[rev-vdW-DF2 with HSE06 band edges] rhombohedral AlF3, H interstitial defect, μi = μi(pure element) for every species (remark: not checked against measurements): energy of defect formation with the Fermi level at the gap centre = 1.15 eV, thermodynamically stable charge state at EF = E_VBM + Eg/2 = 1 e
[HSE06 hybrid DFT] alpha-Ge, F interstitial defect, μi = μi(pure element) for every species (remark: an unsure finite-size correction; a lower state may be missing; not checked against measurements): energy of defect formation with the Fermi level at the gap centre = -1.73 eV, thermodynamically stable charge state at EF = E_VBM + Eg/2 = -1 e, formation energy (charge +1, Fermi level at VBM) = -1.55 eV, formation energy (charge -1, Fermi level at VBM) = -1.35 eV
[r2SCAN with HSE06 band edges] bixbyite In2O3 (space group Ia-3), interstitial Ru, with the pure elements as reservoirs (remark: a lower state may be missing; an unsure finite-size correction; not checked against measurements): energy of defect formation with the Fermi level at the gap centre = 1.18 eV, thermodynamically stable charge state at EF = E_VBM + Eg/2 = 3 e
[r2SCAN with HSE06 band edges] wurtzite GaN, H substituting for N, μi = μi(pure element) for every species (remark: not checked against measurements): energy of defect formation with the Fermi level at the gap centre = 3.04 eV, thermodynamically stable charge state at EF = E_VBM + Eg/2 = 2 e